{"formula": "Ba6AlIn3O12", "sg": "Amm2", "xc": "DFT (PBEsol)", "remark": "doubtful: the cell and its end members may not have kept one structure", "ΔH_mix relative to Ba₃In₂O₆ (I4/mmm) and Ba₃Al₂O₆ (I4/mmm) [meV/atom]": 4.712}